{"formula": "ReP2", "sg": "Pnnm", "xc": "r2SCAN", "volume per atom [A^3/atom]": 15}
{"formula": "Pd2B2O", "sg": "I4/mmm", "xc": "PBE", "volume per atom [A^3/atom]": 14}
{"formula": "hexagonal LaNi4Cd", "sg": "P63mc", "xc": "r2SCAN", "volume per atom [A^3/atom]": 15}
{"formula": "Pd7TlH", "sg": "F-43m", "xc": "r2SCAN", "volume per atom [A^3/atom]": 14}
{"formula": "tetragonal NdNiSb2", "sg": "P4/nmm", "xc": "r2SCAN", "volume per atom [A^3/atom]": 24}
{"formula": "Lu2MgSe4", "sg": "Fd-3m", "xc": "r2SCAN+rVV10", "volume per atom [A^3/atom]": 26}
{"formula": "Mg3PtAu2In3", "sg": "P-62m", "xc": "r2SCAN", "volume per atom [A^3/atom]": 20}
{"formula": "monoclinic AuInCl6", "sg": "C2", "case": "spin polarization neglected", "xc": "r2SCAN+rVV10", "volume per atom [A^3/atom]": 26}